Simulation summary

r2SCAN+rVV10 run on NiV2Se6 [C2/m] finished: density of states within about 0.2 eV of the Fermi level = 0.289 states/eV per atom
GGA-PBEsol run on Ni2AgCuIn2 [P3m1] finished: volume = 15 Å³/atom